formula	space group	functional	Voigt–Reuss–Hill shear modulus [GPa]	E_VRH [GPa]
orthorhombic ZnCoF4	Cmmm	PET-OMat-S (machine-learned potential)	33.97	91.35
orthorhombic WRu3O8	Cmmm	MACE-MPA-0 (machine-learned potential)	59.52	163.6